Simulation summary

[VASP (PBEsol with hybrid band edges)] Ga-doped Ge (10^20.45 cm⁻³) grown at 600 °C (remark: in holes, at the solubility limit): log10 of the maximum achievable doping in cm⁻³ = 20.39
[VASP (PBE)] zinc-blende SiC(111) (C face, θ_H = ⅔ ML, θ_Cl = ⅓ ML) under an applied strain of −0.5%: energy of grafting = 0.308 eV per site
[RPBE] ThNi2Ge2 (space group I4/mmm), (103) surface (remark: on (103), nearest to Ni): E_a(H2(g) dissociative adsorption, RPBE) = 0.48 eV, RPBE energy of the H2 dissociation transition state relative to the gas-phase molecule and clean surface = 0.48 eV, RPBE dissociative adsorption energy of H2 (adjacent fragments) = 0.35 eV
[PBE] Pt2CsGe2 (space group I4/mmm, no. 139): average volume per atom = 26.1 A^3/atom
[r2SCAN+rVV10] Ba2La3Ac3In8 (space group Pm-3m): ΔE_f = -0.55 eV/atom
[r2SCAN] Nd8CaS9F8 (space group I4mm, no. 107): ΔE_f = -3.26 eV/atom
[our DFT code (PBE)] Pt overlayer on Pd/Au(111) (+1% applied strain, 300 °C, 100 Pa): minimum exchange energy with the second layer = 0.04 eV, E_a(O + H) = 1.26 eV, OH + H reaction barrier = 0.81 eV, base-10 logarithm of the cleaning time in seconds = -2.15
[our DFT code (PBE)] Ir(111) at +0.4% strain: d-band center ε_d = -2.37 eV, minimum exchange energy with the second layer = 0.00 eV, vertical distance of OH above the scaling line = 0.04 eV, oxygen reduction reaction (ORR) overpotential = 1.13 V, η(HER) = 0.36 V